Computed values

compound; space group; method; result
orthorhombic silver bismuth sulfide Ag5BiS4; Immm; r2SCAN shifted to the HSE06 gap; "refractive index at long wavelengths 3.19; electronic permittivity 10.2; refractive index at 589 nm 3.75; birefringence at long wavelengths 0.229; birefringence at 589 nm 0.222; onset of direct absorption at 1 per μm 1.43 eV"
Bi14MoO24; P1; r2SCAN shifted to the HSE06 gap; "refractive index at long wavelengths 2.28; electronic permittivity 5.18; refractive index at 589 nm 2.37; birefringence at long wavelengths 0.013; birefringence at 589 nm 0.015; Abbe number 18"
triclinic magnesium chromium oxide Mg2Cr3O8; P-1; r2SCAN+U shifted to the HSE06 gap; "refractive index at long wavelengths 2.37; electronic permittivity 5.60; refractive index at 589 nm 2.91; birefringence at long wavelengths 0.583; birefringence at 589 nm 1.268; onset of direct absorption at 1 per μm 2.03 eV"
monoclinic CsFe2P5O16; Pc; r2SCAN+U shifted to the HSE06 gap; "refractive index at long wavelengths 1.64; electronic permittivity 2.70; refractive index at 589 nm 1.67; birefringence at long wavelengths 0.023; birefringence at 589 nm 0.026; Abbe number 32"
monoclinic magnesium zirconium oxide Mg2ZrO4; C2/m; r2SCAN shifted to the HSE06 gap; "refractive index at long wavelengths 1.78; electronic permittivity 3.17; refractive index at 589 nm 1.81; birefringence at long wavelengths 0.116; birefringence at 589 nm 0.125; Abbe number 43"
monoclinic Cs2KNa2ReO6; C2/m; r2SCAN shifted to the HSE06 gap; "refractive index at long wavelengths 1.90; electronic permittivity 3.63; refractive index at 589 nm 1.98; birefringence at long wavelengths 0.042; birefringence at 589 nm 0.049; Abbe number 15"
Li3DyHo2Te6; C2/m; r2SCAN+rVV10 shifted to the HSE06 gap; "refractive index at long wavelengths 2.77; electronic permittivity 7.65; refractive index at 589 nm 3.14; birefringence at long wavelengths 0.135; birefringence at 589 nm 0.264; onset of direct absorption at 1 per μm 2.84 eV"
monoclinic francium rubidium tin oxide FrRbSnO3; C2/c; r2SCAN shifted to the HSE06 gap; "refractive index at long wavelengths 1.79; electronic permittivity 3.22; refractive index at 589 nm 1.83; birefringence at long wavelengths 0.053; birefringence at 589 nm 0.060; Abbe number 30"